Simulation summary

Compound & Space group & System & Functional & Remark & Result \\
\hline
Pd5AuIn3 & P63/mcm & 197Au Mössbauer spectrum & r2SCAN & - & Mössbauer quadrupole splitting of gold -1.50 mm/s; electric field gradient V$_{zz}$ at Au -14.1 ×10²¹ V/m²; EFG asymmetry (Au) 0.00 \\
triclinic CuRuO(AsO$_{4}$) & P$\bar{1}$ & - & r2SCAN & - & magnitude of e²qQ/h at the As site 34.3 MHz; highest As NQR frequency 17.7 MHz \\
rhombohedral La$_{3}$Y$_{2}$Se$_{6}$ & R$\bar{3}$m & - & r2SCAN+rVV10 & - & single-crystal elastic constant C44 14.8 GPa; single-crystal elastic constant C14 -6.2 GPa \\
orthorhombic SrBi$_{2}$Nb$_{2}$O$_{9}$ & - & strontium-on-bismuth antisite, in the growth limit that most favours this defect & r2SCAN with HSE06 band edges & - & formation energy (E$_{F}$ = E$_{g}$/2) 0.38 eV \\
orthorhombic SrLa$_{3}$MgAlO$_{8}$ & Amm2 & - & GW (G0W0 from r2SCAN) & - & calculated minimum direct band gap 4.87 eV; calculated E$_{g}$^SOC 4.75 eV; calculated E$_{g}$^dir (with SOC) 4.87 eV \\
melt-quenched amorphous As$_{11}$S$_{11}$Se$_{48}$Te$_{30}$ & - & - & r2SCAN with HSE06's shift & - & calculated optical band gap E$_{g}$ from the Tauc plot 1.252 eV; optical constant n at 1550 nm 2.964 \\
orthorhombic Ni$_{2}$RuS$_{4}$ & Imma & - & r2SCAN + spin-orbit coupling & - & orbital moment μ$_{L}$ of Ru for spins parallel to the c axis 0.007 μ_B; orbital moment of Ru for a-axis magnetisation 0.021 μ_B \\
hexagonal V$_{4}$GeC$_{2}$Sb & P$\bar{6}$m2 & - & r2SCAN + spin-orbit coupling & - & magnetocrystalline anisotropy constant 0.11 MJ/m³; MAE 0.036 meV per magnetic atom \\
orthorhombic AgI$_{3}$O$_{8}$ & Pnc2 & copper interstitial & r2SCAN with HSE06 band edges & - & ZPL (e⁻ capture at q = +2) 2.74 eV; Franck–Condon shift for electron capture at charge +2 0.36 eV; average phonon energy ⟨ħω⟩ for electron trapping at a defect of charge +2 52 meV; free-to-bound emission peak (radiative electron capture, initial q = +2) 2.38 eV; emission FWHM at room temperature for electron capture in charge state +2 0.37 eV \\
trigonal BaSr$_{2}$Sb$_{2}$ & P$\bar{3}$m1 & - & r2SCAN + spin-orbit coupling & The undoped crystal's own electrons and holes change the coefficient by 10 μV/K or more up to 10¹⁸ per cm³ at 900 K, and the second set's often at heavier doping and lower temperature too. Those values hang on the gap, and on giving electrons and holes the same relaxation time. r2SCAN usually makes a gap too narrow. HSE06 gives these bands a gap of 1.58 eV & undoped electrical conductivity over relaxation time at 600 K 1.4e-05 ×10¹⁸ per Ω m s \\
tetragonal Sr$_{2}$PdAuN & P4/mmm & - & r2SCAN & - & electric field gradient V$_{zz}$ at Au -8.05 ×10²¹ V/m²; EFG asymmetry (Au) 0.00 \\
monoclinic Y$_{6}$AuSe$_{5}$ & C2/m & - & r2SCAN & - & electric field gradient V$_{zz}$ at Au 3.93 ×10²¹ V/m²; EFG asymmetry (Au) 0.46; magnitude of e²qQ/h at the Au site 52.0 MHz; highest Au NQR frequency 26.9 MHz \\